DFT results

V2C (P-3m1), (10-10) surface, 12.4 Å film | LDA | electronic DOS in a window of about ±0.2 eV centered on the Fermi energy: 0.805 states/eV per atom
InGaAl2O6 (R3), neutral oxygen self-interstitial, supercell size: 40 atoms | HSE06@PBE | computed largest energy gap near the Fermi level: 4.572 eV | computed E_gap (HOMO-LUMO): 4.572 eV
WMo2Si6 (C222), (001) surface, 13.1 Å film | PBE (remark: doubtful: it includes the strain energy of another functional's geometry) | surface energy per unit area: 1.93 J m⁻²
NaCl-type MgSe, (110) surface plane, 3.9 Å thin film | PBEsol+D3 | IP: 5.18 eV
SbI3Cl8 (P-1), selenium substituting for iodine (next to 2 I), dopant: Se, 8.33% | PBE+D3(BJ) | average distance from the dopant site to its 2 nearest neighbors: 2.488 angstrom | relative change in volume per atom: 1.032 %
LaIrSi3 (I4mm), (100) surface, 8.6 Å film | vdW-DF2 | electronic DOS in a window of about ±0.2 eV centered on the Fermi energy: 0.459 states/eV per atom
Mg3Zn2O5 (C2/m), (100) surface plane, 4.3 Å thin film | rigid-ion Morse (force field) | surface energy per unit area: 2.90 J m⁻²
YSc6N7 (R-3m) | MACE-MPA-0 (machine-learned potential) | elastic stiffness coefficient c44: 149.0 GPa | Poisson's ratio from the Hill-averaged bulk and shear moduli: 0.172
hexagonal-diamond Ge | LDA | electronic DOS in a window of about ±0.4 eV centered on the Fermi energy: 0.074 states/eV per atom
InGa3Sb4 (P-43m) | r2SCAN | V/N: 30.4 Å³/atom
Si3GeO8 (C2) | HSE06@PBE | computed VBM–CBM gap: 6.74 eV
MoSeTe (P-6m2), bromine substituting for selenium, 1 out of 8 | B3LYP | maximum local spin moment: 0.571 μ_B
SnPbSSe, sheet | PET-OMat-S (machine-learned potential) | alloy formation energy referenced to the corresponding Sn2SSe and Pb2SSe sheets: -1.663 meV per atom
MoZrS4 (P-6m2), bismuth substituting for sulfur (next to 3 Mo), 1 out of 16 | PET-OMat-S (machine-learned potential) (remark: doubtful: it includes the strain energy of another functional's geometry) | ΔE_sub: 1.64 eV
rutile TiO2 (P42/mnm), (101) surface plane, 7.4 Å thin film | PBEsol | surface energy per unit area: 1.27 J m⁻²; vs experiment: TiO2 (rutile, P42/mnm): mean surface energy 2.2 J/m² (surface enthalpy)
RbBaI3 (Pnma) | PET-MAD-S 1.6 (machine-learned potential) | formation energy: -2.11 eV atom⁻¹